DFT results

Calculations on the gas-phase reaction WO2Br → WO2 + Br with a collision-limit estimate on ωB97M-V//PBE0-D3(BJ) with Lindemann falloff (remark: not checked against measurements; spin-contaminated) yield a log10 of an upper bound on the rate constant in s⁻¹ (300 °C, in 100 Pa of N2) of -22.9.
Calculations on Mg_Ga–O_N pair at the 180° (10$\bar{1}$0) domain wall in wurtzite GaN (zigzag IDB* with a defect of charge 0 per 99 Å² of wall, located at (0.333, 0.667, 0) and (-0.333, 0.333, 0) in non-polar parent coordinates) with HSE06 on r2SCAN+rVV10 geometries (remark: not checked against measurements) yield a binding energy to the wall (positive if they attract) of 0.294 eV and a size of its energy difference between the two domains of 0.000 eV.
Calculations on an O atom (bonded to 2 Ga and 1 Zn; 3.20 Å from the defect) at interstitial H (charge -1; as H on metal; nearest metals Zn at 1.6 Å, Ga at 1.8 Å, Zn at 2.8 Å, Zn at 2.9 Å and Ga at 2.9 Å) in amorphous In-Ga-Zn oxide (In:Ga:Zn = 1:3:2) with LAK on r2SCAN geometries (remark: such values missed their lab check; a learned potential made the glass; usually not the lowest form at this charge) yield a quadrupole coupling C_Q of ¹⁷O of 4.99 MHz.
With HSE06, we obtain for an O vacancy with added H near the interface of amorphous Al2O3 on amorphous InGa3Zn2O8 (2.0 Å into the amorphous Al2O3 from interface 1) (remark: one site in one model; the passivant doesn't stay bonded at the defect) a net spin moment (charge state +3) of 0.00 μB, a length of the H atom's shortest bond, to O (charge state +3) of 0.964 Å and an intrinsic atomic orbital (IAO) charge of the H atom (charge state +3) of 0.40 e.
With r2SCAN+rVV10, we obtain for a freestanding (011)-oriented antipolar Pbca ZrO$_{2}$ thin film with a thickness of 8 cation layers (planes indexed using lattice constants 10.1, 5.3, 5.1 Å, after adsorption of 6 H$_{2}$O on each face of the 74 Å² cell) (remark: not checked against measurements) a mean bond length of O bound to 3 cations (at the surface) of 2.13 Å, a mean Bader charge of O bound to 3 cations (at the surface) of -1.32 e, a mean bond length of OH bound to 1 cation (at the surface) of 2.18 Å, a mean Bader charge of OH bound to 1 cation (at the surface) of -0.71 e, a mean bond length of OH bound to 2 cations (at the surface) of 2.17 Å and a mean Bader charge of OH bound to 2 cations (at the surface) of -0.70 e.
With r2SCAN with semicore states, we obtain for an O atom (bonded to 1 In and 2 Ga at 1.83 to 2.16 Å) in amorphous InGaZnO4 (defect-free, quenched sample 5) (remark: such values missed their lab check; a learned potential made the glass) a quadrupole coupling C_Q of ¹⁷O of 5.74 MHz.
With transition-state theory on PBEsol with r2SCAN+rVV10's prefactor, we obtain for a single Mo adatom on Cu(111) with Au in a quarter of its top layer (remark: not checked against measurements; the added element's arrangement is assumed) a rate per path of hopping in the easiest direction (25 °C) of 9.6e+08 s⁻¹, a rate per path of hopping in the easiest direction (100 °C) of 4.4e+09 s⁻¹, a rate per path of hopping in the easiest direction (250 °C) of 2.4e+10 s⁻¹ and a rate per path of hopping in the easiest direction (400 °C) of 6.3e+10 s⁻¹.
With optB88-vdW//rev-vdW-DF2, we obtain for the elementary step cyclo[C(CH$_{2}$CH$_{3}$)(SiH$_{3}$)CHCHCHCH]* → C5H4Et* + SiH$_{3}$* on the silicon-terminated NiSi$_{2}$(111) surface (remark: not checked against measurements) a reaction energy (each species adsorbed separately) of -0.85 eV.
With PBEsol on rescaled r2SCAN geometries, we obtain for a free-standing 2.95 nm thick (110) film of RhAl (Pm-3m) (14 atomic layers, 300 K, current along [001]) (remark: not checked against measurements) a ballistic conductance per width (Fermi level shifted by -0.2 eV) of 17.6 G₀/nm, a ballistic conductance per width (Fermi level shifted by -0.1 eV) of 18.4 G₀/nm, a ballistic conductance per width (Fermi level shifted by +0.1 eV) of 20.0 G₀/nm and a ballistic conductance per width (Fermi level shifted by +0.2 eV) of 22.0 G₀/nm.
With r2SCAN+rVV10, we obtain for a surface Ru atom (bonded to 9 Ru, and to Si of the adsorbate; level with the adsorbate-free surface's top heavy atom) beside the adsorbed product of the step SiH3(NiPr2) → SiH3* + NiPr2* on bare Ru(0001) (coverage 0.99 per nm²) (remark: the product may have lower forms) a shortest bond length Ru-Ru of 2.60 Å, a longest bond length Ru-Ru of 2.78 Å and a bond length Ru-Si (to the adsorbate) of 2.31 Å.
Calculations on NiCp2 adsorbed on bare cubic TaN(100), distorted (adsorbed as the whole molecule, 0.65 per square nanometre) with r2SCAN+rVV10 (remark: partly dissociated, with a bond stretched by over 18%; the thin slab distorts; the surface is metastable, as it has a lower form) yield a deformation energy of the surface of 0.81 eV, a deformation energy of the adsorbate of 3.73 eV, an interaction energy of the deformed adsorbate and surface of -7.41 eV and a nonlocal dispersion term of the adsorption energy of -1.03 eV.
Calculations on an N atom (in C8H25N4Zr; bonded to H, 2 C and Zr; donating an H bond to O) of reacted Zr(NMe2)4 (turned into C8H25N4Zr (with H from the slab, on O)) on Si(100)-(2×1), with one OH and one H on each dimer, and every OH on the same side of the row (coverage 0.85 per nm²) with HSE06 ΔSCF on r2SCAN+rVV10 geometries (remark: its lab check passed, but had no case like this; other products may be lower) yield a core-level N 1s binding energy (from the vacuum level of the adsorbate-free surface, calibrated to one measured line) of 404.39 eV.